DFT results

at 0 K, r²SCAN run on NaZnSiO3(OH) (space group P212121) finished: largest linear electro-optic coefficient at constant strain = 0.05 pm/V, best-direction ratio of clamped n³r to the dielectric constant along the field = 0.03 pm/V, largest product of refractive index cubed and clamped Pockels coefficient = 0.20 pm/V
at 0 K, r²SCAN run on Sr2PbB6S12 (space group Cc) finished: largest linear electro-optic coefficient at constant strain = 9.74 pm/V, maximum clamped electro-optic figure of merit n³r = 109.6 pm/V, maximum clamped n³r/ε (ε along the applied field) = 8.34 pm/V
at 0 K, r²SCAN run on (H3O)PbI3 (space group R3c) finished: largest linear electro-optic coefficient at constant strain = 15.93 pm/V, largest product of refractive index cubed and clamped Pockels coefficient = 160.1 pm/V, best-direction ratio of clamped n³r to the dielectric constant along the field = 7.32 pm/V
at 0 K, r²SCAN run on rhombohedral potassium cyanate (space group R3m) finished: largest linear electro-optic coefficient at constant strain = 1.11 pm/V, largest product of refractive index cubed and clamped Pockels coefficient = 3.2 pm/V, best-direction ratio of clamped n³r to the dielectric constant along the field = 0.89 pm/V
at 0 K, LDA run on KCaRhH6 (space group F-43m) finished: largest linear electro-optic coefficient at constant strain = 6.86 pm/V, largest product of refractive index cubed and clamped Pockels coefficient = 57.7 pm/V, maximum clamped n³r/ε (ε along the applied field) = 5.71 pm/V
at 0 K, r²SCAN run on rhombohedral AgCd(NO2)3 (space group R3) finished: largest linear electro-optic coefficient at constant strain = 6.04 pm/V, largest product of refractive index cubed and clamped Pockels coefficient = 34.9 pm/V, best-direction ratio of clamped n³r to the dielectric constant along the field = 5.00 pm/V
at 0 K, r²SCAN run on tetragonal silver tetraiodomercurate finished: largest linear electro-optic coefficient at constant strain = 14.36 pm/V, maximum clamped electro-optic figure of merit n³r = 160.6 pm/V, maximum clamped n³r/ε (ε along the applied field) = 18.32 pm/V
at 0 K, the Pockels tensor run on cubic Cs2NaSbF6 (space group Fm-3m) finished: largest linear electro-optic coefficient at constant strain = 0.00 pm/V, maximum clamped n³r/ε (ε along the applied field) = 0.00 pm/V, maximum clamped electro-optic figure of merit n³r = 0.0 pm/V
at 0 K, r²SCAN run on LiGaTiO4 (space group P4122) finished: largest linear electro-optic coefficient at constant strain = 0.43 pm/V, maximum clamped electro-optic figure of merit n³r = 3.9 pm/V, maximum clamped n³r/ε (ε along the applied field) = 0.26 pm/V
at 0 K, r²SCAN run on tetragonal CsGaO2 (space group I-42d) finished: largest linear electro-optic coefficient at constant strain = 3.33 pm/V, maximum clamped electro-optic figure of merit n³r = 20.2 pm/V, maximum clamped n³r/ε (ε along the applied field) = 1.83 pm/V
at 0 K, r²SCAN run on alpha-barium pentafluoroaluminate finished: largest linear electro-optic coefficient at constant strain = 0.70 pm/V, maximum clamped electro-optic figure of merit n³r = 2.3 pm/V, maximum clamped n³r/ε (ε along the applied field) = 0.28 pm/V
at 0 K, r²SCAN run on KBe2(BO3)F2 (space group R32) finished: largest linear electro-optic coefficient at constant strain = 0.53 pm/V, maximum clamped n³r/ε (ε along the applied field) = 0.34 pm/V, maximum clamped electro-optic figure of merit n³r = 1.7 pm/V
at 0 K, r²SCAN+rVV10 run on Li5Ca4MgAs5 (space group R3m) finished: largest linear electro-optic coefficient at constant strain = 5.43 pm/V, maximum clamped electro-optic figure of merit n³r = 135.7 pm/V, maximum clamped n³r/ε (ε along the applied field) = 4.58 pm/V
at 0 K, the Pockels tensor run on monoclinic LiAlSi2O6 (space group C2/c) finished: largest linear electro-optic coefficient at constant strain = 0.00 pm/V, maximum clamped n³r/ε (ε along the applied field) = 0.00 pm/V, maximum clamped electro-optic figure of merit n³r = 0.0 pm/V
at 0 K, r²SCAN run on Ba2SrNbO5(OH) (space group P1) finished: largest linear electro-optic coefficient at constant strain = 6.88 pm/V, maximum clamped electro-optic figure of merit n³r = 51.9 pm/V, maximum clamped n³r/ε (ε along the applied field) = 2.34 pm/V
at 0 K, r²SCAN+rVV10 run on K3SbSeS3 (space group R3c) finished: largest linear electro-optic coefficient at constant strain = 7.35 pm/V, largest product of refractive index cubed and clamped Pockels coefficient = 60.9 pm/V, best-direction ratio of clamped n³r to the dielectric constant along the field = 7.31 pm/V
at 0 K, r²SCAN run on orthorhombic CsTaO(OH)4 (space group Imm2) finished: largest linear electro-optic coefficient at constant strain = 13.79 pm/V, maximum clamped electro-optic figure of merit n³r = 87.4 pm/V, maximum clamped n³r/ε (ε along the applied field) = 8.40 pm/V
at 0 K, r²SCAN run on BaSrC4 (space group C2) finished: largest linear electro-optic coefficient at constant strain = 0.84 pm/V, maximum clamped electro-optic figure of merit n³r = 5.6 pm/V, maximum clamped n³r/ε (ε along the applied field) = 0.60 pm/V
at 0 K, r²SCAN run on orthorhombic Ag2Nb4O11 (space group Cmm2) finished: largest linear electro-optic coefficient at constant strain = 33.59 pm/V, largest product of refractive index cubed and clamped Pockels coefficient = 440.9 pm/V, best-direction ratio of clamped n³r to the dielectric constant along the field = 13.24 pm/V
at 0 K, the Pockels tensor run on Y2Ti3O9 (space group P21/m) finished: largest linear electro-optic coefficient at constant strain = 0.00 pm/V, maximum clamped n³r/ε (ε along the applied field) = 0.00 pm/V, maximum clamped electro-optic figure of merit n³r = 0.0 pm/V
at 0 K, r²SCAN run on K2TeS2 (space group Imm2) finished: largest linear electro-optic coefficient at constant strain = 37.46 pm/V, maximum clamped electro-optic figure of merit n³r = 552.1 pm/V, maximum clamped n³r/ε (ε along the applied field) = 38.57 pm/V
at 0 K, r²SCAN+rVV10 run on irarsite (IrAsS) (space group P213) finished: largest linear electro-optic coefficient at constant strain = 0.11 pm/V, largest product of refractive index cubed and clamped Pockels coefficient = 5.6 pm/V, best-direction ratio of clamped n³r to the dielectric constant along the field = 0.33 pm/V
at 0 K, r²SCAN run on rhombohedral rubidium tantalate (space group R3m) finished: largest linear electro-optic coefficient at constant strain = 46.82 pm/V, maximum clamped electro-optic figure of merit n³r = 485.5 pm/V, maximum clamped n³r/ε (ε along the applied field) = 10.79 pm/V
at 0 K, r²SCAN run on cubic Ca3(BH4)3As (space group P-43m) finished: largest linear electro-optic coefficient at constant strain = 0.95 pm/V, maximum clamped electro-optic figure of merit n³r = 8.9 pm/V, maximum clamped n³r/ε (ε along the applied field) = 1.00 pm/V